DFT results

α-cristobalite SiO2(101) with 4.9 single silanols per nm², Si atom (in C3H9O2Si; bonded to 2 O and C, and to O of the surface) of the adsorbed product of the step O-H* + SiMe(OMe)3 → O-SiMe(OMe)2* + MeOH, coverage 0.61 per nm² by HSE06 ΔSCF on r²SCAN+rVV10 geometries (remark: not checked against measurements; the product may have lower forms) → core-level Si 2p3/2 binding-energy shift (relative to Si bonded to 3 O and C in gaseous SiMe(OMe)3) 0.85 eV